| compound | space group | case | functional | result |
|---|---|---|---|---|
| BiAl2As (101) surface | No. 122 | outermost layer a half-occupied layer of Al, subsurface Bi | r2SCAN+rVV10 | E_surf 1.12 J/m² |
| Zr0.938Nb0.062O2 | P21/c | random alloy | DFT-r2SCAN | formation energy -3.67 eV/atom |
| Ca2FeMoO6 | P21/c | (001) surface, ending in Ca2O2 over 2 O, from the bulk band edges | r2SCAN+U | conduction band minimum below the vacuum level 2.12 eV |
| PdCoP (100) surface | No. 129 | outermost layer PdCoP, subsurface PdCoP | DFT-r2SCAN | work function φ 4.87 eV |
| Co2B | No. 140 | neutral Co-site vacancy, under cobalt-rich conditions | DFT-r2SCAN | E_form 1.78 eV |
| GaLaSrO4 | No. 107 | Li at the Sr position | r2SCAN with HSE06 band edges | zero-phonon line for electron capture in charge state 0 3.69 eV; lattice relaxation energy for electron capture by the 0 charge state 1.16 eV; average phonon energy for electron capture in charge state 0 42 meV; S (Huang–Rhys, lower bound) for e⁻ capture at q = 0 27.5; classical electron capture barrier for charge state 0 1.38 eV; peak photon energy emitted if electron capture by the 0 charge state is radiative 2.53 eV |
| LaNiBi | F-43m | (111) surface, ending in Bi over Ni, from the bulk band edges | DFT-HSE06 | conduction band minimum below the vacuum level 4.42 eV |
| Cu3PSe4 | No. 31 | H in an interstitial position, at the chemical potential limit most favorable to the defect | r2SCAN with HSE06 band edges | E_form at the VBM (q = +1) 1.39 eV; E_form at the VBM (q = 0) 1.97 eV; E_form at the VBM (q = -1) 2.14 eV |